DFT results

Crystal & Space group & System & Theory & Remark & Result \\
\hline
ThCuPO & P4/nmm & - & BEEF-vdW & - & density of states within about 0.2 eV of the Fermi energy 0.048 states/eV per atom \\
Ba$_2$PdGa$_2$ & - & slab cut parallel to the (001) plane, about 11 Å thick (on the ordered crystal's own axes), with In for the outermost Ga & GGA-PBEsol & - & density of states within about 0.2 eV of the Fermi energy 0.840 states/eV per atom \\
Ta5Pd & Cmmm & - & optB88-vdW & - & density of states within about 0.2 eV of the Fermi energy 0.869 states/eV per atom \\
In4SbTe3 & I4/mmm & (100) surface, 15.3 Å film & LDA & doubtful & density of states within about 0.2 eV of the Fermi energy 0.416 states/eV per atom \\
Ti$_4$RuPd & P4/mmm & - & GGA-PBEsol & - & density of states within about 0.2 eV of the Fermi energy 0.680 states/eV per atom \\
NbCuSn(010) surface & Pnma & 7.8 Å film & BEEF-vdW & - & density of states within about 0.2 eV of the Fermi energy 0.566 states/eV per atom \\
NbRhAu(110) surface & I4mm & 9.5 Å film & MGGAC & - & density of states within about 0.2 eV of the Fermi energy 0.560 states/eV per atom \\
NbNiSi$_2$(100) surface & P4/nmm & 3.5 Å film & HISS & doubtful & density of states within about 0.2 eV of the Fermi energy 0.255 states/eV per atom \\
Sc2RuCo & Fm-3m & (110) surface, 8.8 Å film & WC & - & density of states within about 0.2 eV of the Fermi energy 1.100 states/eV per atom \\
Fe$_2$Pd$_8$Sb(100) surface & C2/m & 20.0 Å film & GGA-PBEsol & - & density of states within about 0.2 eV of the Fermi energy 0.661 states/eV per atom; degree of spin polarisation around E$_F$ -47.64 %; largest on-site spin moment 3.362 μ_B \\
NbW$_2$Mo(110) surface & Fm-3m & 11.2 Å film & WC & - & density of states within about 0.2 eV of the Fermi energy 0.711 states/eV per atom \\
Mg3TiRh4 & R-3m & (11-20) surface, 6.5 Å film & GGA-PBEsol & - & density of states within about 0.2 eV of the Fermi energy 0.558 states/eV per atom \\
Rh$_3$In$_4$(0001) surface & R-3m & 14.5 Å film & HSE12s & - & density of states within about 0.2 eV of the Fermi energy 0.408 states/eV per atom \\
V$_7$Co & I4/mmm & - & HSE12s & - & density of states within about 0.2 eV of the Fermi energy 0.686 states/eV per atom \\
rock-salt ThC & Fm-3m & (001) surface, 7.9 Å film & r²SCAN+SOC & - & density of states within about 0.2 eV of the Fermi energy 0.275 states/eV per atom \\
WRhPt(100) surface & I4mm & 5.5 Å film & GGA-PBEsol & - & density of states within about 0.2 eV of the Fermi energy 1.198 states/eV per atom \\